First-principles data

| Formula | Space group | System | Theory | Remark | Result |
|---|---|---|---|---|---|
| a-InGaZnO4 at a low density of 5.53 g/cm³ | - | O atom (neighbours Ga at 1.84 Å (which has 4 O), Ga at 1.85 Å (4 O), Zn at 2.05 Å (5 O); 3.44 Å from the defect) at an O vacancy (charge 0; the missing O was bonded to 2 In and 1 Ga; nearest metals In at 1.5 Å, In at 2.0 Å, Ga at 2.9 Å, Ga at 3.2 Å and In at 3.2 Å) | r2SCAN ΔSCF | not checked against measurements; a learned potential made the glass | EB(O 1s) − ⟨EB(O 1s, defect-free film)⟩ -0.07 eV |
| reaction SiI* → I* + Si* on Si-terminated TaSi2(10-12) | - | - | optB88-vdW//rev-vdW-DF2 | not checked against measurements; the surface itself rearranges | reaction energy relative to isolated adsorbed species, without coadsorbate interactions -0.37 eV |
| rhombohedral LiNbO3 | R3c, no. 161 | As_i, optimal growth conditions for doping, As at 0 eV on a chemical-potential scale where the pure element is 0 | r2SCAN with HSE06 band edges | a lower state may be missing; not checked against measurements | defect formation energy at the valence band maximum (q = +4) -9.45 eV; defect formation energy at the valence band maximum (q = +1) 2.01 eV; defect formation energy at the valence band maximum (q = -1) 9.66 eV |
| gas-phase dissociative electron attachment e⁻ + BMeI → BI⁻ + CH3 | - | - | ωB97M-V//ωB97X-D3(BJ) | not checked against measurements | 0 K thermochemical threshold energy 2.42 eV |
| gas-phase reaction RuF3 + SiH4 → RuHF2 + SiH3F | - | - | PBE0-D3(BJ) | not checked against measurements | 298 K reaction enthalpy -153.9 kJ/mol; reaction entropy at 298 K and 1 bar 8 J/(mol K) |
| ZrCl4 adsorbed on α-cristobalite SiO2(101) with 4.9 F per nm² | - | coverage 0.61 per nm², intact | RPBE-D3//r2SCAN+rVV10 | not checked against measurements | adsorbate binding energy Eb (more negative = stronger binding) -0.32 eV |
| CNC(CH2)NC* on O-precovered Rh(111), 9.9 O nm⁻² | - | simulation cell of 1.01 nm² in the surface plane | r2SCAN+rVV10//rev-vdW-DF2 | the same calculation in rev-vdW-DF2 missed its lab check on clean surfaces; the layer rearranges into a higher form than its reference, and a lower one may exist; the search may have missed a lower arrangement of the layer; the slab's lower magnetic state isn't used | E_f [CH4(g)/NH3(g)/H2(g) reference] 8.40 eV; adsorption energy penalty vs. the clean surface (positive = weaker binding) 1.73 eV |
| alpha-Al2O3 | R-3c, no. 167 | Va_O-Ge_Al associate, lowest-energy configuration for each charge state | DD-r2SCAN | the supercell may bias an open shell's anisotropy; not checked against measurements | minimum principal component of the elastic dipole tensor for q = 0 (positive = expansive) 4.7 eV; intermediate eigenvalue of the elastic dipole tensor in charge state 0 (positive for lattice expansion) 8.9 eV; largest principal value of the elastic dipole tensor in charge state 0 (positive for lattice expansion) 13.4 eV |